Task: estimate the r²SCAN result for KSrMnRuO6 (F-43m).
Answer: magnetic moment per atom 0.01 μ_B/atom

Task: estimate the r2SCAN+rVV10 result for the (11-20) surface of CuSbSe2 (P3m1).
Answer: surface energy σ 0.37 J m-2

Task: estimate the r2SCAN+rVV10 result for the lanthanum chromium arsenide LaCr3As3 (P1).
Answer: maximum local magnetic moment 3.23 μ_B, magnetization 0.14 T and magnitude of the spin polarization at the Fermi level 13 %

Task: estimate the r2SCAN+rVV10 result for La2SnO4 (P212121).
Answer: magnetic moment per atom 0.00 μ_B/atom

Task: estimate the r²SCAN result for the magnesium niobium nitride MgNb2N4 (P4_122).
Answer: ρ 5.29 g/cm^3, E_compound − E_competing phases 118 meV/atom and E_coh per atom 5.89 eV/atom

Task: estimate the r2SCAN+rVV10 result for InSnSiN3 (Pm).
Answer: magnetic moment per atom 0.00 μ_B/atom

Q: What does r2SCAN+U+rVV10 give for the nickel cobalt oxide NiCoO3 (R3c)?
A: The maximum local magnetic moment is 1.17 μ_B, the magnetization is 0.27 T, the magnitude of the spin polarization at the Fermi level is 100 % and the energy change from FM to the most stable non-FM ordering is 394.2 meV per magnetic atom.

Task: estimate the r2SCAN+U result for NaMg6NiO8 (I4/mmm).
Answer: bulk modulus 160 GPa

Q: What does the RPA on a reaction (on r2SCAN's orbitals) give for the lithium iron aluminum hydride LiFeAlH6 (R3) (reaction: emptying_H2)?
A: The RPA mean reaction energy for full H2 release is 0.43 eV per molecule.

Task: estimate the r²SCAN result for the (110) surface plane of tungsten silicide WSi (P4/nmm).
Answer: surface energy σ 2.47 J m-2

Task: estimate the r²SCAN result for Ba3LaRu2O9 (P63/mmc).
Answer: ρ 6.40 g/cm^3, E_compound − E_competing phases -2 meV/atom and E_coh per atom 5.66 eV/atom

Q: What does r²SCAN give for the (211) surface plane of scandium nickel phosphide ScNi4P2 (P4_2/mnm) (treated as non-magnetic)?
A: The surface energy σ is 1.75 J m-2.

Q: What does MS2 give for half-Heusler YNiBi (F-43m)?
A: The V/N is 21.9 Å³/atom.

Task: estimate the r2SCAN+U result for the lithium copper manganese oxide Li5Cu3Mn4O12 (C2/m).
Answer: E_form -1.86 eV/atom

Q: What does r²SCAN give for LiGaAl2As2Se2 (P-4m2)?
A: The rigidity modulus is 29 GPa and the Young's modulus is 74 GPa.

Task: estimate the r²SCAN result for intermetallic ScHfPt6 (R-3m).
Answer: V/N 16.0 Å³/atom